Calculated properties

PbMgS2 (space group Pmmn) was studied in MACE-MPA-0 (machine-learned potential), where its lowest optical phonon at the zone centre (negative if imaginary) equals -106.9 cm⁻¹.

A sheet of AsSbSeTe2 was studied in revTPSS, where its ionization energy equals 4.99 eV.

Sr2TiTaO6 (space group P4/mmm) was studied in GGA-PBEsol, where its lattice constant a equals 3.963 Å, its lattice constant c equals 7.932 Å, its density equals 6.666 g/cm³ and its mean distance to the nearest neighbour equals 2.124 Å.

Within GGA-PBEsol, γ-VH2 (space group Fm-3m) (remark: without LO-TO splitting) is found to have a highest zone-center phonon of 1379 cm⁻¹.

ordered W0.5Mo0.5CoAl2 (space group Pmm2) (+1% biaxial strain parallel to (001)) was studied in GGA-PBE (remark: not the ground state), where its lattice constant a equals 3.544 Å, its lattice constant b equals 3.897 Å, its lattice constant c equals 8.152 Å, its density equals 7.457 g/cm³, its mean distance to the nearest neighbour equals 2.596 Å and its shortest distance from Co to its first shell of neighbours equals 2.555 Å.

VZr4C5 (space group R-3m) was studied in GGA-PBEsol, where its formation energy equals -0.79 eV per atom.

Within r²SCAN, Ga2AgLi (space group P2/m) is found to have a formation energy of -0.16 eV per atom.

LaNi2Ge2 (space group I4/mmm) (-1% uniaxial strain along [001]) was studied in GGA-PBEsol, where its mean transverse strain equals 0.326 %.